Calculated properties

Crystal  Case  Functional  Remark  Energy of the substitutional W above the most stable state of W there [eV]  Energy of the pair of substitutional W and a vacancy on Ru sites above the most stable state of W there [eV]
W diffusion along the coincidence interface of Ru(0001) with Si-terminated 3C-SiC(111)  lattices matched 4:3 by surface cells, in-plane rotation 30°, SiC lattice strained to fit by 1.4% and 1.4%  DFT-PBEsol  the same calculation in r2SCAN missed its lab check; an idealized interface  0.00  2.18
W diffusion along the Σ7 (0001) twist grain boundary in hcp Ru  -  RPBE  the same calculation in r2SCAN missed its lab check  0.00  1.69